Computed values

r²SCAN predicts that InRhV2O8 [C2/m, no. 12] has a mass density of 4.87 g/cm^3, an energy above the convex hull of competing phases of -8 meV per atom and an energy of cohesion of 5.40 eV per atom.
r²SCAN gives NaYO2 [C2/m] a mass density of 4.40 g/cm^3, an energy above the convex hull of competing phases of -123 meV per atom and an energy of cohesion of 5.77 eV per atom.
r²SCAN predicts that TlBiO3 [R3c, no. 161] has a mass density of 9.84 g/cm^3, an energy above the convex hull of competing phases of 28 meV per atom and an energy of cohesion of 3.56 eV per atom.
r²SCAN gives Ca2SmRu2 [C2/m, no. 12] a mass density of 5.48 g/cm^3 and a density of states at the Fermi level of 0.667 per eV per atom.
r²SCAN gives RbAlW2O8 [P-3m1] a mass density of 5.01 g/cm^3, an energy above the convex hull of competing phases of 14 meV per atom and an energy of cohesion of 6.14 eV per atom.
r²SCAN predicts that NaBa3TaO6 [R-3c, no. 167] has a mass density of 6.47 g/cm^3, an energy above the convex hull of competing phases of -69 meV per atom and an energy of cohesion of 5.91 eV per atom.
r²SCAN predicts that CaTbAl6H [Amm2, no. 38] (without spin polarization) has a mass density of 3.70 g/cm^3 and a density of states at the Fermi level of 0.266 per eV per atom.
r²SCAN predicts that Li2WO4 [Fd-3m, no. 227] has a mass density of 5.78 g/cm^3, an energy above the convex hull of competing phases of 19 meV per atom and an energy of cohesion of 5.62 eV per atom.
r²SCAN gives InGaS3 [Cc, no. 9] a mass density of 3.92 g/cm^3, an energy above the convex hull of competing phases of -6 meV per atom and an energy of cohesion of 3.62 eV per atom.
r²SCAN gives K2SrCl4 [I-42d, no. 122] a mass density of 2.66 g/cm^3, an energy above the convex hull of competing phases of 18 meV per atom and an energy of cohesion of 3.73 eV per atom.
r²SCAN predicts that LaPt4B4 [P4_2/n, no. 86] has a mass density of 12.82 g/cm^3, an energy above the convex hull of competing phases of 116 meV per atom, an energy of cohesion of 6.27 eV per atom and a density of states at the Fermi level of 0.25 per eV per atom.
r²SCAN gives YCuSn [P6_3/mmc, no. 194] a mass density of 6.86 g/cm^3, an energy above the convex hull of competing phases of 42 meV per atom, an energy of cohesion of 4.39 eV per atom and a density of states at the Fermi level of 0.28 per eV per atom.